Simulation summary

r2SCAN run on AgAlSe2 (P-4m2), -3% biaxial strain in the (001) plane finished: optical absorption threshold at 10 per micron = 3.296 eV, optical reflectance for 589 nm light = 21.30 %, n(589 nm) = 2.708, 589 nm extinction coefficient = 0.120, n(193 nm) = 2.409, 193 nm extinction coefficient = 1.827 [experimental value: unstrained AgAlSe2 (chalcopyrite, I-42d): refractive index 2.47]
PET-OMat-S (machine-learned potential) run on Cr3Sn (Pm-3n) finished: average volume per atom = 13.6 Å³/atom
HSE06 run on Co2NiPt (P4/mmm) finished: computed Eg = 0.00 eV
r²SCAN+rVV10 run on Ba2O6UZn (Fm-3m), +4.5% equibiaxial strain in (001), other strain components zero finished: strain energy = 42.77 meV/atom, average in-plane normal stress (+ tensile, − compressive) = 8.810 GPa
LDA+SOC run on Co2PdPt (P4/mmm), magnetic moments reversed on every other (100) plane finished: computed Eg = 0.00 eV
r2SCAN run on Al3As4In3P2 (Cm) finished: computed Eg = 1.39 eV
r²SCAN+SOC run on Pd3Ag2 (P4/mmm), +2% biaxial strain in the (001) plane (remark: doubtful) finished: DOS near EF (about ±0.2 eV) = 0.769 states/eV per atom
HSEsol run on AlBi2MnO6 (P4/mmm) finished: highest spin moment of any atom = 3.780 μ_B
PBEsol run on AgCu2InPd2 (P-6m2), under an applied pressure of 4 GPa finished: computed Eg = 0.00 eV
r2SCAN run on Ba2Rh2Zn (R-3m) finished: a-axis lattice constant = 4.512 Å, cell length c = 28.25 Å, mass per unit volume = 5.460 g/cc, mean nearest-neighbour distance = 2.668 Å, shortest interatomic distance involving Rh = 2.612 Å
PBEsol run on CuInSTe (R3m) finished: DOS near EF (about ±0.2 eV) = 0.275 states/eV per atom, G_VRH = 15.25 GPa, polycrystalline Young's modulus (Hill) = 42.14 GPa, elastic stiffness c11 = 81.23 GPa, elastic stiffness c12 = 56.38 GPa, elastic stiffness c13 = 40.73 GPa
PBEsol run on F6SrV (C2/m), using the SrMoF6 cell parameters (remark: doubtful: the gap is so narrow that the bands may be crossed or inverted) finished: computed Eg = 0.06 eV